Simulation summary

crystal; space group; system; functional; lattice thermal conductivity (κl) along [100] [W m-1 K-1]; κL,b [W m-1 K-1]; lattice thermal conductivity along the c axis [W m-1 K-1]
Sr6TeSe5; C2/m, monoclinic; temperature: 300 K; r²SCAN+rVV10; 7.6; 6.8; 7.7
BiS2; C2/m; at 300 K; r²SCAN+rVV10; 1.7; 4.0; 1.3